Crystal, Space group, System, Theory, Remark, Result
monoclinic HfO2, "P21/c, No. 14", "H_i-Ti_Hf associate, M_tot = 0 μ_B at q = -1, M_tot = 1 μ_B at q = -2, metastable state at q = -2", DD-r2SCAN, one charge is never the lowest (negative U); the pair isn't bound at some charges, configuration coordinate displacement ΔQ for the -1/-2 transition 2.71 amu^½ Å; ΔR_max between charge states -1 and -2 0.57 Å
"hydroxylated monoclinic ZrO2(-111), with 4.5 bridging OH per nm²", -, "Ta atom (in C12H29N3Ta; bonded to 3 N, and to 2 O of the surface) of the adsorbed product of the step O-H* + Ta(NtBu)(NEt2)3 → O-Ta(NtBu)(NEt2)2* + HNEt2, coverage 0.75 per nm²", r2SCAN+rVV10, the product may have lower forms, smallest bond length d(Ta–N) 1.94 Å; d_max(Ta–N) 2.03 Å; shortest Ta–O bond length to the surface 1.88 Å; distance from Ta to the farthest surface O atom bonded to it 2.14 Å; vertical position with respect to the top non-H surface atom prior to adsorption 1.1 Å
alpha-quartz O2Si, -, "Na_i-Mg_Si associate, charge 0, spin 1/2, about C1 symmetry, nucleus: Mg with 4 O at 1.82 to 1.97 Å, part of the defect, 1.97 Å from the atom with the most spin", r2SCAN on HSE06 geometries, "the sign means little, as η is near 1", e²qQ/h for ²⁵Mg -19.4 MHz
cristobalite-like GeSe2, "I-42d, No. 122", Sr_Ge, DD-RSH-CAM, -, (2+/0) level relative to the valence band maximum 0.67 eV; (2+/0) level's depth below the conduction band minimum 2.18 eV; (0/2−) level relative to the valence band maximum 1.63 eV; (0/2−) level's depth below the conduction band minimum 1.22 eV